Computed values

Formula & Symmetry & lab value & Method & Formation energy per atom [eV atom⁻¹] \\
\hline
RhAuBi4 & P21/c & - & r²SCAN+rVV10 & -0.09 \\
IrCuAl2 & Fm-3m & - & r2SCAN & -0.64 \\
half-Heusler ErNiBi & - & - & HSE06 & -0.85 \\
anti-K2NiF4-type Ca$_{4}$P$_{2}$O & - & - & HSE06+D3 & -1.90 \\
PbBi2Se4 & R-3m & - & HSE06+D3 & -0.47 \\
GaTa$_{4}$Te$_{4}$Se$_{4}$ & F$\bar{4}$3m, No. 216 & - & r2SCAN & -0.69 \\
Ra2Mn(OH)6 & P21/c & - & r²SCAN+U & -1.79 \\
monoclinic HfO$_{2}$ & P2$_{1}$/c, No. 14 & formation enthalpy = -1113 kJ/mol (monoclinic, 298 K) & r²SCAN+U & -3.90 \\
Ag$_{2}$MgGeO$_{4}$ & I$\bar{4}$, No. 82 & - & HSE06 & -1.39 \\
Li-Pd compound LiPd & P$\bar{6}$m2, No. 187 & - & r2SCAN & -0.41 \\
NaTl-type NaIn & - & - & r2SCAN & -0.26 \\
brownmillerite-type Sr$_{2}$In$_{2}$O$_{5}$ & - & - & r2SCAN & -2.36 \\
La-Cu-In compound La$_{3}$Cu$_{2}$In$_{3}$ & C2/m, No. 12 & - & r2SCAN & -0.47 \\
strontium copper arsenide (SrCu$_{4}$As$_{2}$) & R$\bar{3}$m, No. 166 & - & r²SCAN+rVV10 & -0.42 \\
silver zinc indium telluride (AgZn$_{2}$InTe$_{4}$) & I$\bar{4}$2m, No. 121 & - & r2SCAN & -0.46 \\
scandium carbide (ScC) & I4/mmm, No. 139 & - & r2SCAN & -0.20 \\
Sc4ZrN5 & I4/mmm & - & r2SCAN & -2.16 \\
BiAlTeO$_{6}$ & P312, No. 149 & - & HSE06 & -1.68 \\
BaSrLaBiO$_{6}$ & P$\bar{1}$, No. 2 & - & r²SCAN+rVV10 & -2.65 \\
Sr-Zn-Al compound Sr$_{2}$ZnAl & Amm2, No. 38 & - & r2SCAN & -0.20 \\
scandium ruthenium phosphide (ScRuP) & P$\bar{6}$2m, No. 189 & - & r2SCAN & -1.29 \\
thulium actinium oxide (TmAcO$_{3}$) & Pnma, No. 62 & - & r2SCAN & -3.84 \\
scandium zirconium nitride (Sc$_{2}$Zr$_{3}$N$_{4}$) & R$\bar{3}$m, No. 166 & - & r2SCAN & -1.82 \\
magnesium molybdenum oxide (MgMo$_{2}$O$_{6}$) & P2$_{1}$/c, No. 14 & - & HSE06 & -2.06 \\
lead platinum oxide (Pb$_{2}$PtO$_{4}$) & P4$_{2}$/mbc, No. 135 & - & HSE06 & -0.86 \\
lead zirconium titanium oxide (Pb$_{5}$Zr$_{3}$Ti$_{2}$O$_{15}$) & Cm, No. 8 & - & r²SCANh & -2.64 \\
Mg3Fe4V6O24 & P1 & - & r²SCAN+U & -2.32 \\
calcium bismuth oxide (Ca$_{4}$Bi$_{2}$O$_{9}$) & P$\bar{3}$c1, No. 165 & - & HSE06 & -2.05 \\
Sr9Sn3O2 & P-3m1 & - & r2SCAN & -1.32 \\
yttrium beryllium oxide (Y$_{2}$BeO$_{4}$) & Pnma, No. 62 & - & r2SCAN & -3.59 \\
Sr-In-Al compound Sr$_{3}$In$_{4}$Al$_{2}$ & Cm, No. 8 & - & r2SCAN & -0.49 \\
yttrium arsenide (Y$_{6}$As$_{5}$) & C2/m, No. 12 & - & r2SCAN & -1.64 \\